Calculated properties

Q: What does PBE0-D3(BJ) on r2SCAN+rVV10 geometries give for the reaction Si-H + HBr → Si-Br + H2 of one molecule with one Si-H bond in hydrogenated amorphous silicon (a-Si:H) containing 10% hydrogen (H<sub>12</sub>Si<sub>108</sub> supercell) (one 1.49 Å target bond screened for a low TS, attacked Si coordinated by H (1.49 Å), Si (2.37 Å), Si (2.42 Å) and Si (2.48 Å), leaving H coordinated by 1 Si) (remark: barely checked against measurements; a learned potential made the glass; other bonds change too; some cells of the glass have a lower form; probably about 0.2 eV too low, to judge by coupled cluster on molecules; the highest of 3 saddles; a higher saddle may lie on the way; the gap nearly closes, so one determinant may be unreliable)?
A: The barrier height ΔE‡ relative to the infinitely separated molecule and glass is 0.15 eV.

Task: estimate the rev-vdW-DF2 on r2SCAN+rVV10 geometries result for the reaction Si-Si + HCl → Si-Cl + H-Si of one molecule with one Si-Si bond in SiOₓ glass (x = 1.5, simulated as Si<sub>44</sub>O<sub>66</sub>) (one 2.42 Å bond taken for a low-energy product, attacked Si (2 O and 2 Si neighbours) and leaving Si (2 O and 2 Si neighbours at 102°, 111° and 117° to the bond)) (remark: barely checked against measurements; the glass is a bond-switching model; other bonds change too; probably about 0.2 eV too low, to judge by coupled cluster on molecules; the highest of 3 saddles).
Answer: barrier height ΔE‡ relative to the infinitely separated molecule and glass 1.47 eV and E<sub>a</sub> (from the molecule's lowest state next to the bond) 1.63 eV

Q: What does r2SCAN on r2SCAN+rVV10 geometries give for the reaction Ga-O + NH3 → Ga-NH2 + H-O of one molecule with one Ga-O bond in InGaZnO<sub>4</sub> glass (at one 1.91 Å bond between the attacked Ga (bonded to 5 O) and the leaving O (bonded to 2 Ga and 1 In, at 104° and 105° to the bond), selected for its low transition state) (remark: barely checked against measurements; a learned potential made the glass; other bonds change too; probably about 0.2 eV too low, to judge by coupled cluster on molecules; the search is unsure in glasses with a metal)?
A: The barrier height ΔE‡ relative to the infinitely separated molecule and glass is 0.52 eV.

Q: What does rev-vdW-DF2 on r2SCAN+rVV10 geometries give for the reaction Sr-O + H2 → Sr-H + H-O of one molecule with one Sr-O bond in SrTiO<sub>3</sub> glass (one site picked for a low TS, d(Sr–O) = 2.54 Å, CN(attacked Sr) = 7 O, CN(leaving O) = 1 Ti + 3 Sr, angles to the bond at O = 100°, 104°, 146°) (remark: barely checked against measurements; a learned potential made the glass; other bonds change too; probably about 0.2 eV too low, to judge by coupled cluster on molecules; the search is unsure in glasses with a metal; reducing the cations instead may be far more favourable; the attacked bond doesn't fully break)?
A: The barrier height ΔE‡ relative to the infinitely separated molecule and glass is 0.38 eV.

Q: What does r2SCAN on r2SCAN+rVV10 geometries give for the reaction Si-C + HBr → Si-Br + H-C of one molecule with one Si-C bond in amorphous SiOCN with 11% H (modelled as Si40O40N18C10H14) (at one 1.86 Å bond picked as typical, with the attacked Si bonded to 2 O, 1 N and 1 C, and the leaving C to 2 H and 2 Si at angles of 109°, 110° and 112° to the bond) (remark: barely checked against measurements; the glass is a bond-switching model; probably about 0.2 eV too low, to judge by coupled cluster on molecules; the highest of 2 saddles; a higher saddle may lie on the way)?
A: The barrier height ΔE‡ relative to the infinitely separated molecule and glass is 1.78 eV and the E<sub>a</sub> (from the molecule's lowest state next to the bond) is 2.06 eV.

Task: estimate the r2SCAN+rVV10 result for the reaction Se-Se + H2 → Se-H + H-Se of one molecule with one Se-Se bond in As<sub>2</sub>Se<sub>3</sub> glass (at one 2.37 Å bond picked for a low product, with the attacked Se bonded to 1 Se and 1 As, and the leaving Se to 1 Se and 1 As at an angle of 97° to the bond) (remark: barely checked against measurements; a learned potential made the glass; other bonds change too; probably about 0.2 eV too low, to judge by coupled cluster on molecules).
Answer: barrier height ΔE‡ relative to the infinitely separated molecule and glass 1.85 eV and E<sub>a</sub> (from the molecule's lowest state next to the bond) 1.64 eV

Q: What does r2SCAN on r2SCAN+rVV10 geometries give for the reaction Al-O + NH3 → Al-NH2 + H-O of one molecule with one Al-O bond in Al<sub>2</sub>SiO<sub>5</sub> glass (arithmetic mean across 2 typical bonds) (remark: barely checked against measurements; a learned potential made the glass; probably about 0.2 eV too low, to judge by coupled cluster on molecules; the search is unsure in glasses with a metal; at some sites the attacked bond doesn't fully break)?
A: The barrier height ΔE‡ relative to the infinitely separated molecule and glass is 3.09 eV.

Q: What does rev-vdW-DF2 on r2SCAN+rVV10 geometries give for the reaction La-O + CH3OH → La-OCH3 + H-O of one molecule with one La-O bond in La<sub>2</sub>Si<sub>2</sub>O<sub>7</sub> glass (one typical reaction site, bond length 2.74 Å, first shell of the attacked La: 7 O, of the leaving O: 4 La at 94°, 105° and 133° to the bond) (remark: barely checked against measurements; a learned potential made the glass; other bonds change too; probably about 0.2 eV too low, to judge by coupled cluster on molecules; the search is unsure in glasses with a metal)?
A: The barrier height ΔE‡ relative to the infinitely separated molecule and glass is 1.83 eV and the E<sub>a</sub> (from the molecule's lowest state next to the bond) is 0.22 eV.

Task: estimate the r2SCAN on r2SCAN+rVV10 geometries result for the reaction Si-O + CH3OH → Si-OCH3 + H-O of one molecule with one Si-O bond in organosilicate glass (SiCOH) with 25% of its bridges as Si-CH<sub>2</sub>-Si (Si<sub>32</sub>C<sub>16</sub>O<sub>48</sub>H<sub>32</sub> model) (lowest obtained in a survey of bonds of the same type) (remark: barely checked against measurements; the glass is a bond-switching model; probably about 0.2 eV too low, to judge by coupled cluster on molecules).
Answer: barrier height ΔE‡ relative to the infinitely separated molecule and glass 1.12 eV

Q: What does rev-vdW-DF2 on r2SCAN+rVV10 geometries give for the reaction Si-O + HBr → Si-Br + H-O of one molecule with one Si-O bond in borophosphosilicate glass with three B and two P to 14 Si (modelled as Si28B6P4O75) (lowest found in a search over such bonds) (remark: barely checked against measurements; the glass is a bond-switching model; probably about 0.2 eV too low, to judge by coupled cluster on molecules; a higher saddle may lie on the way)?
A: The barrier height ΔE‡ relative to the infinitely separated molecule and glass is 0.65 eV.

Q: What does rev-vdW-DF2 on r2SCAN+rVV10 geometries give for the reaction Ge-Se + HF → Ge-F + H-Se of one molecule with one Ge-Se bond in GeSe<sub>2</sub> glass (attack on Ge bonded to 4 Se, cleaving one typical 2.37 Å bond to Se that bridges 2 Ge at 98°) (remark: barely checked against measurements; a learned potential made the glass; probably about 0.2 eV too low, to judge by coupled cluster on molecules; the highest of 2 saddles)?
A: The barrier height ΔE‡ relative to the infinitely separated molecule and glass is 0.90 eV and the E<sub>a</sub> (from the molecule's lowest state next to the bond) is 1.29 eV.

Q: What does r2SCAN on r2SCAN+rVV10 geometries give for the reaction Ti-O + NH3 → Ti-NH2 + H-O of one molecule with one Ti-O bond in TiSi<sub>2</sub>O<sub>6</sub> glass (at one 2.18 Å bond selected for low product energy, attacked Ti coordinated by 6 O, leaving O by 3 Ti, Ti–O–Ti angles of 92° and 98° to the breaking bond) (remark: barely checked against measurements; a learned potential made the glass; other bonds change too; probably about 0.2 eV too low, to judge by coupled cluster on molecules; the search is unsure in glasses with a metal)?
A: The barrier height ΔE‡ relative to the infinitely separated molecule and glass is 0.40 eV.

Task: estimate the HSE06-D3(BJ)//r2SCAN+rVV10 with a CCSD(T) cluster correction result for the etch step (*N)2(*NH)Si(OH) + HF(g) + NH3(g) → (*N)2SiF(OH)···*NH2 + NH3(g) (HF adding across the Si-N back bond (to *NH), with NH3 as the proton's relay) on β-Si3N4(0001) with 6.0 OH and 6.0 NH per nm² (1.50 nm² cell) (remark: r2SCAN+rVV10 missed its lab check on barriers; a higher saddle may lie on the way; a lower path may exist; the saddle covers only a later part of the step; the surface is metastable, as it has a lower form).
Answer: energy of the transition state with respect to the infinitely separated reactants 0.32 eV

Q: What does r2SCAN on r2SCAN+rVV10 geometries give for the reaction Y-O + NH3 → Y-NH2 + H-O of one molecule with one Y-O bond in Y<sub>2</sub>Si<sub>2</sub>O<sub>7</sub> glass (site: one bond selected for low TS energy, length: 2.39 Å, attacked Y neighbours: 8 O, leaving O neighbours: 1 Si + 2 Y, angles to the bond at O: 92°, 112°) (remark: barely checked against measurements; a learned potential made the glass; other bonds change too; probably about 0.2 eV too low, to judge by coupled cluster on molecules; the search is unsure in glasses with a metal)?
A: The barrier height ΔE‡ relative to the infinitely separated molecule and glass is 0.46 eV and the E<sub>a</sub> (from the molecule's lowest state next to the bond) is 0.51 eV.

Q: What does RPBE//r2SCAN+rVV10 give for the reaction Ru(EtCp)2 → Ru(EtCp)* + EtCp* (dissociative adsorption) on clean Ir(111) (1.02 nm² simulation cell) (remark: r2SCAN+rVV10 missed its lab check on barriers; a higher saddle may lie on the way; crowded by its periodic images)?
A: The E<sub>TS</sub> − E(separated reactants) is 2.35 eV and the reverse barrier (largest rise from a minimum to a saddle) is 2.20 eV.

Task: estimate the r2SCAN on r2SCAN+rVV10 geometries result for the reaction W-O + H2 → W-H + H-O of one molecule with one W-O bond in WO<sub>3</sub> glass (at one 1.7 Å bond picked for a low product, with the attacked W bonded to 4 O, and the leaving O to 1 W) (remark: barely checked against measurements; a learned potential made the glass; its cells are open ones, with large voids; probably about 0.2 eV too low, to judge by coupled cluster on molecules; the search is unsure in glasses with a metal; reducing the cations instead may be far more favourable; the attacked bond doesn't fully break).
Answer: barrier height ΔE‡ relative to the infinitely separated molecule and glass 1.38 eV and E<sub>a</sub> (from the molecule's lowest state next to the bond) 1.42 eV

Task: estimate the r2SCAN+rVV10 result for the reaction Al-O + NH3 → Al-NH2 + H-O of one molecule with one Al-O bond in amorphous Al3O3N (at one 1.77 Å bond picked as typical, with the attacked Al bonded to 3 O and 1 N, and the leaving O to 3 Al at angles of 112° and 114° to the bond) (remark: barely checked against measurements; a learned potential made the glass; other bonds change too; probably about 0.2 eV too low, to judge by coupled cluster on molecules; the search is unsure in glasses with a metal; the attacked bond doesn't fully break; a higher saddle may lie on the way).
Answer: barrier height ΔE‡ relative to the infinitely separated molecule and glass 3.20 eV

Task: estimate the r2SCAN on r2SCAN+rVV10 geometries result for the reaction P=O + H2 → P(H)-OH of one molecule with one P=O bond in P2O5-SiO2 glass with an atomic ratio Si:P of 8:1 (model composition Si<sub>32</sub>P<sub>4</sub>O<sub>74</sub>) (d(P=O) = 1.45 Å at one site picked for a low product energy, attacked P coordination 4 O, double-bonded O coordination 1 P) (remark: barely checked against measurements; the glass is a bond-switching model; other bonds change too; probably about 0.2 eV too low, to judge by coupled cluster on molecules; the highest of 2 saddles; a higher saddle may lie on the way).
Answer: barrier height ΔE‡ relative to the infinitely separated molecule and glass 1.81 eV and E<sub>a</sub> (from the molecule's lowest state next to the bond) 1.81 eV

Q: What does rev-vdW-DF2//r2SCAN+rVV10 give for the etch step (*NH)2(*O)SiF + HCl(g) → (*NH)2SiClF + *OH (HCl breaking the Si-O back bond) on amorphous Si<sub>2</sub>N<sub>2</sub>O surface bearing 1.7 NH<sub>2</sub> groups, 3.4 OH groups and 3.4 NH groups per square nanometer (on the Si atom starting with Si–F (1.59 Å), Si–O (1.64 Å) and Si–N (1.69, 1.71 Å) bonds, rupture of the 1.64 Å bond, 1.18 nm² per cell) (remark: r2SCAN+rVV10 missed its lab check on barriers; a higher saddle may lie on the way; its edge-sharing tetrahedra may be unusually reactive; one patch of a glass that a learned potential made; one site of one small amorphous model; the surface is metastable, as it has a lower form)?
A: The energy of the transition state with respect to the infinitely separated reactants is 0.94 eV and the reverse barrier is 1.09 eV.

Q: What does r2SCAN on r2SCAN+rVV10 geometries give for the reaction Si-C + H2S → Si-SH + H-C of one molecule with one Si-C bond in H-free amorphous silicon oxycarbide with 9 at.% C (Si<sub>42</sub>C<sub>10</sub>O<sub>64</sub> model) (arithmetic mean across 3 typical bonds) (remark: barely checked against measurements; the glass is a bond-switching model; probably about 0.2 eV too low, to judge by coupled cluster on molecules; many such bonds gave no path)?
A: The barrier height ΔE‡ relative to the infinitely separated molecule and glass is 3.04 eV and the E<sub>a</sub> (from the molecule's lowest state next to the bond) is 3.19 eV.

Task: estimate the HSE06-D3(BJ)//r2SCAN+rVV10 result for the etch step (*O)2SiF2 + HF(g) + H2O(g) → (*O)SiF3 + *OH + H2O(g) (HF breaking the Si-O back bond, with H2O as the proton's relay; once the site has reacted with 1 HF) on α-cristobalite SiO2(101) with 4.9 single silanols per nm² (1.63 nm² cell) (remark: r2SCAN+rVV10 missed its lab check on barriers; the saddle may be that of another motion).
Answer: E<sub>TS</sub> − E<sub>separated</sub> reactants -0.31 eV

Task: estimate the rev-vdW-DF2 on r2SCAN+rVV10 geometries result for the reaction Y-O + NH3 → Y-NH2 + H-O of one molecule with one Y-O bond in amorphous Y2O3 (at one 2.16 Å bond picked as typical, with the attacked Y bonded to 6 O, and the leaving O to 4 Y at angles of 87°, 100° and 105° to the bond) (remark: barely checked against measurements; a learned potential made the glass; other bonds change too; probably about 0.2 eV too low, to judge by coupled cluster on molecules; the search is unsure in glasses with a metal; the attacked bond doesn't fully break; includes a lasting rearrangement of the glass).
Answer: barrier height ΔE‡ relative to the infinitely separated molecule and glass 1.67 eV

Q: What does rev-vdW-DF2 on r2SCAN+rVV10 geometries give for the reaction Ca-O + NH3 → Ca-NH2 + H-O of one molecule with one Ca-O bond in CaMgSi<sub>2</sub>O<sub>6</sub> glass (one 2.36-Å bond chosen as typical, the Ca under attack bonded to 6 O, the departing O to 1 Si, 1 Mg and 1 Ca at 104° and 129° to that bond) (remark: barely checked against measurements; a learned potential made the glass; other bonds change too; probably about 0.2 eV too low, to judge by coupled cluster on molecules; the search is unsure in glasses with a metal; the attacked bond doesn't fully break)?
A: The barrier height ΔE‡ relative to the infinitely separated molecule and glass is 2.06 eV.

Q: What does rev-vdW-DF2 on r2SCAN+rVV10 geometries give for the reaction Hf-O + H2 → Hf-H + H-O of one molecule with one Hf-O bond in La<sub>2</sub>Hf<sub>2</sub>O<sub>7</sub> glass (at one 2.15 Å bond picked for a low transition state and for a low product, with the attacked Hf bonded to 6 O, and the leaving O to 2 Hf and 2 La at angles of 90°, 123° and 126° to the bond) (remark: barely checked against measurements; a learned potential made the glass; other bonds change too; probably about 0.2 eV too low, to judge by coupled cluster on molecules; the search is unsure in glasses with a metal; the energy may include a settling of the glass)?
A: The barrier height ΔE‡ relative to the infinitely separated molecule and glass is 0.61 eV.